Computed values

Experiment gives TaN (hexagonal) a density of 14.36 g/cm³ (X-ray density). When TaN [I41md] is calculated with r²SCAN, the lattice constant a is 2.901 Å, the lattice constant c is 10.24 Å, the density is 15.02 g/cm³, the mean distance to the nearest neighbour is 2.215 Å and the mean distance from Ta to its 6 nearest neighbours is 2.228 Å.